Calculated properties

CuInSeS (R3m) (at 300 K) was studied in DFT (r2SCAN), where its median free path (heat carriers) equals 95 nm, its median speed (heat carriers) equals 2.2 km/s and its median lifetime (heat carriers) equals 43 ps.

Within r2SCAN+SOC, free carriers (electrons) in tetragonal Ni4Zr3Sb2As2 (I-42m) (remark: The undoped crystal's own electrons and holes change the coefficient by 10 μV/K or more up to 10¹⁸ per cm³ at 600 K and up to 10¹⁹ at 900 K, and the second set's often at heavier doping and lower temperature too. Those values hang on the gap, and on giving electrons and holes the same relaxation time. r2SCAN usually makes a gap too narrow. HSE06 gives these bands a gap of 0.75 eV) is found to have a Seebeck coefficient at 900 K (doping 1e+18 per cm³) of -208 μV/K, a Seebeck coefficient at 900 K (doping 1e+19 per cm³) of -366 μV/K, a Seebeck coefficient at 900 K (doping 1e+20 per cm³) of -314 μV/K and a Seebeck coefficient at 900 K (doping 1e+21 per cm³) of -151 μV/K.

Within r2SCAN+U, double perovskite Ti2MnCaO6 (P42mc) is found to have a rms displacement along one axis at 0 K (Ca) of 0.049 Å, a rms displacement along one axis at 0 K (Mn) of 0.046 Å, a rms displacement along one axis at 0 K (Ti) of 0.039 Å and a rms displacement along one axis at 0 K (O) of 0.055 Å.

P-type carriers in benitoite-type TiBaSi3O9 was studied in r2SCAN+SOC, where its Seebeck coefficient at 600 K (doping 1e+18 per cm³) equals 763 μV/K, its Seebeck coefficient at 600 K (doping 1e+19 per cm³) equals 565 μV/K, its Seebeck coefficient at 600 K (doping 1e+20 per cm³) equals 367 μV/K and its Seebeck coefficient at 600 K (doping 1e+21 per cm³) equals 174 μV/K.

tetragonal WZn3N4 (I-42m) was studied in hybrid DFT (HSE06), where its electronic permittivity equals 5.95, its refractive index equals 2.44, its birefringence equals 0.003, its reflectance below the gap equals 0.175 and its electronic polarisability equals 14.4 Å³ per formula unit.

Within DFT (r2SCAN), hexagonal molybdic oxide (P63/m) (temperature: 600 K) is found to have a frequency below which heat is carried in 100 nm grains (50%) of 87 cm-1 and a frequency below which heat is carried in 100 nm grains (90%) of 660 cm-1.

orthorhombic Sn2Zr (Fddd) was studied in DFT (r2SCAN), where its plasma energy equals 4.7 eV, its root mean square Fermi speed equals 0.77 ×10⁶ m/s, its states of both spins at Fermi level equals 0.32 per eV per atom, its electron phonon coupling lambda equals 0.29, its transport electron phonon coupling equals 0.30 and its phonon energy below which half of the transport coupling lies equals 15 meV.

Within r2SCAN+U, monoclinic CaMn3O13P3 (P21/m) (temperature: 600 K) is found to have a lattice thermal conductivity (a) of 1.0 W/(m K), a lattice thermal conductivity (b) of 2.4 W/(m K) and a lattice thermal conductivity (c) of 1.3 W/(m K).